B3LYP-D4/C-PCM predicts that the third transition state in the aqueous cleavage of the Zr-N bond of Zr(OH)3-NH2 (a cluster model of the oxidised surface of a nitride of Zr) by HF2⁻ (3 further explicit waters, etchant at 1 mol/L, a path on which the metal first binds the new group; at this point: Zr-N breaks) has a Zr-N bond distance (bond to the leaving group) of 3.111 Å and a magnitude of the imaginary vibrational frequency of 101 cm^-1.
B3LYP-D4/C-PCM gives the intermediate in the aqueous cleavage of the Zr-N bond of Zr(OH)3-NHZr(OH)3 (a cluster model of the oxidised surface of a nitride of Zr) by HF with H3O⁺ (3 further explicit waters, etchant at 1 mol/L, its parts already together, a path on which the metal first binds the new group; at this point: with the bond whole and a new group other than water on the metal) a Zr-N bond distance (bond to the leaving group) of 2.331 Å, a Zr-F bond length (entering group) of 1.991 Å and an angle subtended at the central atom by the added group and the leaving group of 85 degrees.
ωB97X-D3(BJ) predicts that gaseous Zr(NHMe)(OMe)3 (name: trimethoxo(methylamido)zirconium) has a d(Zr–N) of 2.045 Å, a Zr(center)–O(ligand) distance of 1.930 Å, a θ_min(N–Zr–O) of 107 degrees, a widest N–Zr–O angle of 109 degrees, a smallest angle subtended at zirconium by two bonded oxygen atoms of 108 degrees and a widest O–Zr–O angle of 113 degrees.
ωB97X-D3(BJ) gives the gas-phase reaction Zr(N(CH3)2)4 + cyclo[OSiH2OSiH2] → Zr(OSiH2OSiH2N(CH3)2)(N(CH3)2)3 (second reactant: a molecular model of a siloxane ring of two Si; surface modeled: silica) a reacting Zr-N bond length in reactant 1 of 2.05 Å, a Mayer bond order (MBO) of the reactive Zr–N bond in the first reactant of 0.90, a Hirshfeld partial charge on the Zr atom of the first reactant of 0.67 e, a d(Si–O) of the reacting bond in the second reactant of 1.68 Å, a MBO of the reacting Si–O bond in reactant 2 of 1.06 and a q(Si) (Hirshfeld, reacting atom of reactant 2) of 0.5 e.
B3LYP-D4/C-PCM gives the first transition state in the aqueous cleavage of the Zr-N bond of Zr(OH)3-NH2 (a cluster model of the oxidised surface of a nitride of Zr) by HF (3 further explicit waters, etchant at 1 mol/L, a path on which the metal first binds the new group; at this point: Zr-F forms) a Zr-N bond distance (bond to the leaving group) of 2.356 Å, a magnitude of the imaginary vibrational frequency of 122 cm^-1, a Zr···F distance for the bond being formed of 2.922 Å and an angle between the incoming and leaving groups at the reaction center of 146 degrees.
B3LYP-D4/C-PCM gives the first transition state in the aqueous cleavage of the Zr-N bond of Zr(OH)3-NHZr(OH)3 (a cluster model of the oxidised surface of a nitride of Zr) by H3PO4 (3 further explicit waters, etchant at 1 mol/L, a path on which the metal first binds the new group; at this point: Zr-O forms) a Zr-N bond distance (bond to the leaving group) of 2.230 Å, a magnitude of the imaginary vibrational frequency of 77 cm^-1, a Zr···O distance for the bond being formed of 3.181 Å and an angle between the incoming and leaving groups at the reaction center of 74 degrees.
B3LYP-D4/C-PCM gives the first intermediate in the aqueous cleavage of the Zr-N bond of Zr(OH)3-NH2 (a cluster model of the oxidised surface of a nitride of Zr) by HF2⁻ (3 further explicit waters, etchant at 1 mol/L, a path on which the metal first binds the new group; at this point: with the bond whole and a new group other than water on the metal) a Zr-N bond distance (bond to the leaving group) of 2.421 Å, a Zr-F bond length (entering group) of 2.053 Å and an angle subtended at the central atom by the added group and the leaving group of 79 degrees.
B3LYP-D4/C-PCM gives the second transition state in the aqueous cleavage of the Zr-N bond of Zr(OH)3-NHZr(OH)3 (a cluster model of the oxidised surface of a nitride of Zr) by HF2⁻ (3 further explicit waters, etchant at 1 mol/L, a path on which the metal first binds the new group; at this point: Zr-F forms) a Zr-N bond distance (bond to the leaving group) of 2.224 Å, a magnitude of the imaginary vibrational frequency of 93 cm^-1, a Zr···F distance for the bond being formed of 3.089 Å and an angle between the incoming and leaving groups at the reaction center of 104 degrees.
ωB97X-D3(BJ) predicts that an intermediate of the gas-phase reaction Zr(N(CH3)2)4 + cyclo[NHSiH2NHSiH2] → Zr(NHSiH2NHSiH2N(CH3)2)(N(CH3)2)3 (singlet, with both the old and the new bonds; second reactant: a molecular model of a silazane ring of two Si; surface modeled: silicon nitride) has a r_Zr–N (bond cleaved in the reaction) of 2.30 Å, a Zr-N Mayer bond order (bond broken by the reaction) of 0.40, a r_Si–N (bond cleaved in the reaction) of 1.81 Å, a Si-N Mayer bond order (bond broken by the reaction) of 0.85, a r(Zr–N) for the bond made in the reaction of 2.45 Å and a Mayer bond order of the Zr–N bond formed in the reaction of 0.32.
PBE0-D3(BJ) predicts that gaseous Zr(NMe2)3(OtBu) has a Zr-N bond distance, center to ligand of 2.046 Å, a Zr-O bond distance, center to ligand of 1.941 Å, an IAO charge on the central Zr of 1.43 e and a QTAIM charge on the central Zr of 2.45 e.
ωB97X-D3(BJ) predicts that gaseous Zr(NMe2)3 (name: tris(dimethylamido)zirconium) has a Zr(center)–N(ligand) distance of 2.039 Å and an angle between two Zr–N bonds of 119 degrees.
ωB97X-D3(BJ) predicts that gaseous Zr(NH2)⁻ (triplet, anion of: amidozirconium) has a d(Zr–N) of 2.078 Å.